{"compound": "gas-phase reaction WOF2 → WOF + F", "method": "ωB97M-V//PBE0-D3(BJ)", "reaction enthalpy at 298 K [kJ/mol]": 587.2}
{"compound": "gas-phase reaction Si(CH3)3(N(CH3)2) + SiH3OH → Si(CH3)3(OSiH3) + HN(CH3)2", "system": "second reactant: a molecular model of a lone silanol, in its smallest model; surface modeled: silica", "method": "ωB97M-V//ωB97X-D3(BJ)", "remark": "not checked against measurements", "reaction enthalpy at 298 K [kJ/mol]": -67.7, "Gibbs energy of reaction at 100 °C and 1 bar [kJ/mol]": -71.6, "Gibbs energy of reaction at 200 °C and 1 bar [kJ/mol]": -72.0, "Gibbs energy of reaction at 300 °C and 1 bar [kJ/mol]": -72.2, "Gibbs energy of reaction at 400 °C and 1 bar [kJ/mol]": -72.3}
{"compound": "the gas-phase abstraction HfI4 + H → HfI3 + HI", "method": "r2SCAN-D4//ωB97X-D3(BJ)", "remark": "the same calculation in ωB97M-V missed its lab check on transition metals' reaction enthalpies; strong spin-orbit coupling is left out", "reaction enthalpy at 298 K [kJ/mol]": 52.8}
{"compound": "the gas-phase reaction InH2(OEt) → InH + EtOH", "method": "PBE0-D3(BJ)", "remark": "not checked against measurements", "reaction enthalpy at 298 K [kJ/mol]": 38.7, "reaction entropy at 298 K and 1 bar [J/(mol K)]": 126}